Within r2SCAN, an O atom (bonded to 2 In and 1 Ga; 2.84 Å from the defect) at interstitial H (charge -1; as H on metal; nearest metals In at 1.9 Å, In at 2.0 Å, In at 3.6 Å, In at 3.7 Å and In at 3.7 Å) in amorphous InGaZnO4 of low density (5.53 g/cm³) (remark: not checked against measurements; a learned potential made the glass; usually not the lowest form at this charge; without the cell's charged background, about 0.2 eV higher per unit of positive charge; with the core hole its sign may differ) is found to have an initial-state O 1s binding-energy shift (relative to its element's mean in the defect-free film) of -0.15 eV and an initial-state O 1s binding-energy shift (relative to the same atom without the defect) of -0.24 eV.